Simulation summary

BaPd3Bi in No. 74 by r²SCAN+rVV10 → interband imaginary permittivity ε″ at 0.5 eV 38, interband imaginary permittivity ε″ at 0.75 eV 22, interband imaginary permittivity ε″ at 1 eV 24, interband imaginary permittivity ε″ at 1.25 eV 22, interband imaginary permittivity ε″ at 1.5 eV 19, interband imaginary permittivity ε″ at 2 eV 15
MgGaAlGe in Pm by DFT (r2SCAN) → interband imaginary permittivity ε″ at 3 eV 18, interband imaginary permittivity ε″ at 5 eV 3.6
Sr2Ag3Au2 in C2/m by DFT (r2SCAN) → interband imaginary permittivity ε″ at 3 eV 4.6, interband imaginary permittivity ε″ at 5 eV 4.2
Sc6Al2CO in No. 225 by DFT (r2SCAN) → interband imaginary permittivity ε″ at 0.5 eV 0.18, interband imaginary permittivity ε″ at 0.75 eV 0.71, interband imaginary permittivity ε″ at 1 eV 5.7, interband imaginary permittivity ε″ at 1.25 eV 16, interband imaginary permittivity ε″ at 1.5 eV 17, interband imaginary permittivity ε″ at 2 eV 24
Y2SiB3 in No. 69 by DFT (r2SCAN) → interband imaginary permittivity ε″ at 3 eV 12, interband imaginary permittivity ε″ at 5 eV 9.5
Ag15In4Sb in No. 123 by DFT (r2SCAN) → interband imaginary permittivity ε″ at 0.5 eV 98, interband imaginary permittivity ε″ at 0.75 eV 46, interband imaginary permittivity ε″ at 1 eV 28, interband imaginary permittivity ε″ at 1.25 eV 24, interband imaginary permittivity ε″ at 1.5 eV 15, interband imaginary permittivity ε″ at 2 eV 7.5
Th2RuIr3Si4 in No. 115 by DFT (r2SCAN) → interband imaginary permittivity ε″ at 0.5 eV 31, interband imaginary permittivity ε″ at 0.75 eV 26, interband imaginary permittivity ε″ at 1 eV 28, interband imaginary permittivity ε″ at 1.25 eV 24, interband imaginary permittivity ε″ at 1.5 eV 17, interband imaginary permittivity ε″ at 2 eV 15
La3Zn2In in No. 123 by DFT (r2SCAN) → interband imaginary permittivity ε″ at 3 eV 9.3, interband imaginary permittivity ε″ at 5 eV 6.4
LaCuAs in No. 194 by DFT (r2SCAN) → interband imaginary permittivity ε″ at 3 eV 9.2, interband imaginary permittivity ε″ at 5 eV 8.9
Ba3Zn2Si4 in C2/m by DFT (r2SCAN) → interband imaginary permittivity ε″ at 3 eV 13, interband imaginary permittivity ε″ at 5 eV 8.3
La8PtAu2 in No. 12 by DFT (r2SCAN) → interband imaginary permittivity ε″ at 0.5 eV 93, interband imaginary permittivity ε″ at 0.75 eV 62, interband imaginary permittivity ε″ at 1 eV 48, interband imaginary permittivity ε″ at 1.25 eV 42, interband imaginary permittivity ε″ at 1.5 eV 34, interband imaginary permittivity ε″ at 2 eV 22
Nb5WMn4 in No. 123 by DFT (r2SCAN) → interband imaginary permittivity ε″ at 3 eV 26, interband imaginary permittivity ε″ at 5 eV 17
V5Mo3 in No. 65 by DFT (r2SCAN) → interband imaginary permittivity ε″ at 0.5 eV 71, interband imaginary permittivity ε″ at 0.75 eV 38, interband imaginary permittivity ε″ at 1 eV 30, interband imaginary permittivity ε″ at 1.25 eV 30, interband imaginary permittivity ε″ at 1.5 eV 32, interband imaginary permittivity ε″ at 2 eV 27
Zr2GaC in R-3m by DFT (r2SCAN) → interband imaginary permittivity ε″ at 3 eV 13, interband imaginary permittivity ε″ at 5 eV 11
W2Zn9Ga3 in No. 164 by DFT (r2SCAN) → interband imaginary permittivity ε″ at 3 eV 20, interband imaginary permittivity ε″ at 5 eV 15
Ag8ZnGa2 in No. 12 by DFT (r2SCAN) → interband imaginary permittivity ε″ at 0.5 eV 99, interband imaginary permittivity ε″ at 0.75 eV 55, interband imaginary permittivity ε″ at 1 eV 34, interband imaginary permittivity ε″ at 1.25 eV 23, interband imaginary permittivity ε″ at 1.5 eV 17, interband imaginary permittivity ε″ at 2 eV 12
Ti3Al5 in No. 123 by DFT (r2SCAN) → interband imaginary permittivity ε″ at 3 eV 14, interband imaginary permittivity ε″ at 5 eV 14
Mg8ZnIn5 in No. 82 by DFT (r2SCAN) → interband imaginary permittivity ε″ at 0.5 eV 207, interband imaginary permittivity ε″ at 0.75 eV 112, interband imaginary permittivity ε″ at 1 eV 75, interband imaginary permittivity ε″ at 1.25 eV 51, interband imaginary permittivity ε″ at 1.5 eV 35, interband imaginary permittivity ε″ at 2 eV 18
CaCo3Si2 in No. 191 by DFT (r2SCAN) → interband imaginary permittivity ε″ at 3 eV 6.3, interband imaginary permittivity ε″ at 5 eV 8.0
Y3TiPd12 in No. 123 by DFT (r2SCAN) → interband imaginary permittivity ε″ at 3 eV 27, interband imaginary permittivity ε″ at 5 eV 9.1
ScMgNiRh in F-43m by DFT (r2SCAN) → interband imaginary permittivity ε″ at 0.5 eV 79, interband imaginary permittivity ε″ at 0.75 eV 46, interband imaginary permittivity ε″ at 1 eV 40, interband imaginary permittivity ε″ at 1.25 eV 25, interband imaginary permittivity ε″ at 1.5 eV 15, interband imaginary permittivity ε″ at 2 eV 11
Ga6AlSn in No. 123 by DFT (r2SCAN) → interband imaginary permittivity ε″ at 0.5 eV 193, interband imaginary permittivity ε″ at 0.75 eV 87, interband imaginary permittivity ε″ at 1 eV 64, interband imaginary permittivity ε″ at 1.25 eV 77, interband imaginary permittivity ε″ at 1.5 eV 57, interband imaginary permittivity ε″ at 2 eV 22
TiNbCP in No. 164 by DFT (r2SCAN) → interband imaginary permittivity ε″ at 3 eV 15, interband imaginary permittivity ε″ at 5 eV 10
IrCu2Zn8 in Immm by DFT (r2SCAN) → interband imaginary permittivity ε″ at 3 eV 14, interband imaginary permittivity ε″ at 5 eV 7.1
Hf3CuN in No. 63 by DFT (r2SCAN) → interband imaginary permittivity ε″ at 3 eV 8.7, interband imaginary permittivity ε″ at 5 eV 7.6
Sr3Au2As4 in No. 12 by r²SCAN+rVV10 → interband imaginary permittivity ε″ at 0.5 eV 47, interband imaginary permittivity ε″ at 0.75 eV 23, interband imaginary permittivity ε″ at 1 eV 14, interband imaginary permittivity ε″ at 1.25 eV 9.3, interband imaginary permittivity ε″ at 1.5 eV 7.8, interband imaginary permittivity ε″ at 2 eV 14
ZrTi2In4 in No. 139 by DFT (r2SCAN) → interband imaginary permittivity ε″ at 3 eV 12, interband imaginary permittivity ε″ at 5 eV 16
Sr2Pd21As6 in No. 225 by DFT (r2SCAN) → interband imaginary permittivity ε″ at 0.5 eV 64, interband imaginary permittivity ε″ at 0.75 eV 38, interband imaginary permittivity ε″ at 1 eV 27, interband imaginary permittivity ε″ at 1.25 eV 32, interband imaginary permittivity ε″ at 1.5 eV 31, interband imaginary permittivity ε″ at 2 eV 17
Y2Pd5Ag in No. 55 by DFT (r2SCAN) → interband imaginary permittivity ε″ at 3 eV 20, interband imaginary permittivity ε″ at 5 eV 9.6
Ag5Au6Zn in No. 12 by DFT (r2SCAN) → interband imaginary permittivity ε″ at 0.5 eV 54, interband imaginary permittivity ε″ at 0.75 eV 16, interband imaginary permittivity ε″ at 1 eV 7.1, interband imaginary permittivity ε″ at 1.25 eV 4.0, interband imaginary permittivity ε″ at 1.5 eV 2.5, interband imaginary permittivity ε″ at 2 eV 1.4
Ni2Pt in No. 63 by DFT (r2SCAN) → interband imaginary permittivity ε″ at 3 eV 10, interband imaginary permittivity ε″ at 5 eV 5.2
Ti2VRh in No. 123 by DFT (r2SCAN) → interband imaginary permittivity ε″ at 3 eV 19, interband imaginary permittivity ε″ at 5 eV 9.9